First-principles data

According to B2GP-PLYP-D3(BJ)//ωB97X-D3(BJ), gaseous ZrCl2(NH2)⁻ (singlet, anion of: amidodichlorozirconium) has a triplet energy relative to the singlet (without ZPE) of 0.35 eV.